SrLa4Ti4O15 (space group P-3c1) | DFT (PBEsol) | magnetic moment per atom 0.0 μB/atom
Tl4ZnCl6 (space group Pmn21) | r2SCAN+rVV10 | magnetic moment per atom 0.0 μB/atom
LaH2S2Cl (space group P21/m) | r2SCAN meta-GGA | magnetic moment per atom 0.0 μB/atom
Rb3AgPdO4 (space group Cmcm) | r2SCAN meta-GGA | magnetic moment per atom 0.0 μB/atom
Br₄CCaY₂ (space group P-3m1) | r2SCAN meta-GGA | magnetic moment per atom 0.0 μB/atom
C₂GaNb₂Ta (space group P6₃/mmc) | r2SCAN meta-GGA | magnetic moment per atom 0.0 μB/atom
C₄Th (space group P-3m1) | r2SCAN meta-GGA | magnetic moment per atom 0.0 μB/atom
LiHg2In2 (space group Immm) | r2SCAN meta-GGA | magnetic moment per atom 0.0 μB/atom
Cs₄P₃Ta (space group Immm) | r2SCAN+rVV10 | magnetic moment per atom 0.0 μB/atom
AuBrTl₂ (space group I4/mcm) | r2SCAN+rVV10 | magnetic moment per atom 0.0 μB/atom
Cd(IO₃)₂ (cadmium iodate) (space group P2₁) | r2SCAN meta-GGA | magnetic moment per atom 0.0 μB/atom
ordered SnSe₀.₅S₀.₅ (space group P4/mmm) | r2SCAN+rVV10 | magnetic moment per atom 0.0 μB/atom
GaN₃Sr₃ (space group P6₃/m) | r2SCAN+rVV10 | magnetic moment per atom 0.0 μB/atom
PV₃ (space group I-4) | r2SCAN meta-GGA | magnetic moment per atom 0.0 μB/atom
delta-Ga₃Ni₅ | r2SCAN meta-GGA | magnetic moment per atom 0.0 μB/atom
Ag₃NbSe₄ (space group I-43m) | r2SCAN+rVV10 | magnetic moment per atom 0.0 μB/atom